Calculated properties

- H⁻ + ScH2⁺ ion-pair channel of gas-phase ScH3 under electron impact: CCSD(T)//ωB97X-D3(BJ) (remark: not checked against measurements; a ground state's spin is unsure) thermochemical threshold Eth(0 K) 9.09 eV